DFT results

At the PBE+U level, Zn2InCrO5 (space group No. 194) shows a formation energy of -1.91 eV/atom.
At the WC level, Cs2FBr (space group No. 123) (using the Tl2FBr cell parameters) shows a calculated band gap of 3.92 eV.